DFT results

Formula & Space group & System & Theory & Remark & Result \\
\hline
aluminium nitride & - & $\mathrm{O_{N}}$–$\mathrm{Ge_{Al}}$, charge +1, spin 1/2, about Cs symmetry, nucleus: Al with 4 N at 1.87 to 1.90 Å, 3.09 Å from the atom with the most spin, mean of 2 alike & HSE06 & this charge is never the stable one; the sign means little, as η is near 1 & ²⁷Al quadrupolar coupling constant -3.05 MHz; asymmetry of the EFG tensor 0.99 \\
α-Al2O3 & R-3c & Tc on Al's site, charge -1, spin 1/2, about C3 symmetry, nucleus: Al with 6 O at 1.81 to 1.99 Å, 3.52 Å from the atom with the most spin, mean of 3 alike & HSE06 & - & ²⁷Al quadrupolar coupling constant -4.49 MHz; asymmetry of the EFG tensor 0.54; local spin population from Voronoi analysis 0.000 electrons \\